Crystal; Symmetry; System; Functional; Remark; Result
Sc2AuCuGe2; P3m1; -; DFT-PBEsol; -; formation energy -0.7 eV/atom
Mg-Au-Rh compound Mg2AuRh; P4/mmm; -; DFT-PBEsol; without LO-TO splitting; highest zone-center phonon 318 cm-1
Li3BiTe4 (lithium bismuth telluride); Cmmm; -; DFT-PBEsol; -; density of states within about 0.2 eV of the Fermi level 0.188 states/eV per atom
Ta2Si (tantalum silicide); I4/mcm; +3% isotropic strain within the (001) plane; DFT (r2SCAN); -; "density of states within about 0.2 eV of the Fermi level 0.479 states/eV per atom; energy relative to the unstrained cell 36.83 meV/atom; mean in-plane stress, positive in tension 11.78 GPa"